Calculated properties

hybrid DFT (HSE06) predicts that Pt1 Si1 Zr1 in F4̄3m, #216 has a theoretical smallest direct gap of 2.513 eV.
hybrid DFT (HSE06) gives MgY4Se7 in Cm (+3% uniaxial strain along [010], other dimensions held) a theoretical smallest direct gap of 1.993 eV.